First-principles data

Task: estimate the HSE06 ΔSCF on HSE06+D3(BJ) geometries result for an O atom (bonded to 1 H at 0.97 Å and 2 Al at 1.78 to 2.04 Å; 0.0 Å from the defect's centre; 1.7 Å into the amorphous Al2O3 from the interface) at an O dangling bond (backed by one Al) (charge -1; 1.7 Å into the amorphous Al2O3 from the interface) in a stack of a-Al$_{2}$O$_{3}$/ML-WSe$_{2}$ (remark: atoms' shifts narrowly missed their lab check; one small model of the interface; includes a wider rearrangement of the stack; a bond of the stack has broken; the defect has rebonded away from its first site).
Answer: defect-induced shift in the O 1s binding energy of the same atom 0.37 eV

Task: estimate the PBEsol on HSE06 geometries result for the Lu$_{Hf}$–Li$_{i}$ center in baddeleyite-type HfO$_{2}$ (charge +1, spin 1/2, about C1 symmetry, nucleus: O with 3 Hf at 2.04 to 2.17 Å, 2.72 Å from the atom with the most spin).
Answer: isotropic hyperfine parameter a for ¹⁷O -6.67 MHz, ¹⁷O dipolar hyperfine coupling T (A∥ = a$_{iso}$ + 2T) -13.6 MHz, nuclear quadrupole coupling constant of ¹⁷O -1.27 MHz and Voronoi spin population of the atom 0.087 electrons